With DFT (r2SCAN), we obtain for LaRh2Cu4 (space group I4/mmm) an energy of formation of -0.2 eV per atom.

With hybrid DFT (HSE06), we obtain for ZrAgZn (space group P-6m2, hexagonal) (remark: doubtful: it includes the strain energy of another functional's geometry) an energy of formation of -0.1 eV per atom.

With Stillinger-Weber (force field), we obtain for ordered Cd0.6Zn0.4S0.2Te0.8 (space group Cm, monoclinic) (-1.2% biaxial strain parallel to (010)) a volume of 29 Å³ per atom.

Calculations on Cu2SnCl6 (space group R3, rhombohedral) with rVV10 yield an energy of formation of -0.9 eV per atom.

Calculations on Sn3Pb3S2Se4 (space group C2, monoclinic) (+1% biaxial strain parallel to (010)) with DFT (PBEsol) (remark: without LO-TO splitting) yield a top optical phonon of 189 cm⁻¹.

Calculations on Sn2S3Se (space group Pm) with hybrid DFT (HSE06) yield a theoretical band gap of 1.8 eV.

Calculations on In3Al2N2P3 (space group R3m, rhombohedral) (uniaxial [1-100] strain of -1.2%) with PET-OMAD-S (machine-learned potential) (remark: without LO-TO splitting) yield a top optical phonon of 690 cm⁻¹.

Calculations on ZrAuGa2 (space group P4/mmm, tetragonal) with hybrid DFT (HSE06) yield an elastic constant C13 of 85.27 GPa, an elastic constant C33 of 189.2 GPa, an elastic constant C44 of 60.88 GPa, a Poisson's ratio (Hill average) of 0.306, a longitudinal speed of sound in a polycrystal of 4.411 km/s and a transverse speed of sound in a polycrystal of 2.334 km/s.